Calculated properties

vdW-DF-C09 predicts that a (11-20) slab of Ba2AuCuAs2 [P-6m2, hexagonal] (film thickness 4.4 Å) has an electron affinity of 1.89 eV.
PBEsol predicts that a (010) thin film of FrLi2As (thickness ≈ 14 Å, indices referred to the ordered cell, Na substituted for the outermost Li) has an electron affinity of 1.78 eV.
HSE06 predicts that a (010) slab of Pb4SnS2Se3 [Cm, monoclinic] (film thickness 6.4 Å) has an electron affinity of 3.71 eV.
HSE06 predicts that a (110) slab of LaY4As5 [C2/m, monoclinic] (film thickness 7.8 Å) (remark: doubtful: this k-mesh is coarse for a metal) has an electron affinity of 3.39 eV.
HSE06 predicts that a (100) slab of RbKPtTe2 [Imm2, orthorhombic] (film thickness 4.0 Å) has an electron affinity of 3.74 eV.
HSE06 predicts that a (100) slab of ScCuOS [P4/nmm, tetragonal] (film thickness 12.6 Å) has an electron affinity of 2.62 eV.
LDA gives a (11-20) slab of ordered AlAs0.25Sb0.75 [P3m1, trigonal] (film thickness 10.6 Å) an electron affinity of 3.93 eV.
PBEsol gives a (10-10) slab of cesium dibromoiodide (CsIBr2) [R-3m, rhombohedral] (film thickness 3.7 Å) (remark: doubtful: a label or description may not fit the structure that was computed) an electron affinity of 3.91 eV.
HSE06 gives a (001) slab of α-magnesium sesquicarbide (film thickness 3.7 Å) an electron affinity of 2.00 eV.
SOGGA gives a (11-20) thin film of HgGeS (ca. 9 Å thick) an electron affinity of 4.30 eV.
HSE06+D3 gives a 2D sheet of Sb6Se2Te7 [Cm, monoclinic] (1L) (remark: doubtful) an electron affinity of 4.14 eV.
r²SCAN predicts that the (110) surface of AgMnBr3 [C2/m] (11.5 Å film) has an electron affinity of 3.92 eV.